First-principles data

When orthorhombic FeMn (space group Imma) is calculated with r²SCAN, the unscreened plasma energy of free electrons is 3.65 eV, the least unscreened plasma energy over polarisations is 2.06 eV, the lowest plasmon is 15.63 eV, the plasmonic quality −ε1/ε2 at 633 nm is 0.17, the sunlight absorbed by an opaque piece is 41 % and the daylight through a 10 nm film is 21 %.

When orthorhombic BeCuRbSe2 (space group Cmme) is calculated with r²SCAN, the hole mass (along a) is 0.30 m_e, the hole mass (along c) is 1.3 m_e and the hole mass (along b) is 6.8 m_e.

When rhombohedral dititanium nitride (Ti2N) (space group R-3m) is calculated with r²SCAN, the mean Bader charge (Ti) is 0.99 e and the mean Bader charge (N) is -1.99 e.

When tetragonal Cu2MgSnTe4 (space group P-42m) is calculated with r²SCAN+rVV10 (remark: metallic, and in good metals electrons carry most of the heat), the bulk over shear modulus is 2.64, the longitudinal sound speed is 3.69 km/s, the transverse sound speed is 1.85 km/s, the mean sound speed is 2.08 km/s, the Debye temperature is 200 K and the minimum lattice thermal conductivity is 0.43 W/(m K).